gaseous LaCl3(PMe3), name: trichloro(trimethylphosphine)lanthanum by ωB97M-V//ωB97X-D3(BJ) -> rms radius of the orbital vacated by ionization without geometry relaxation 2.1 Å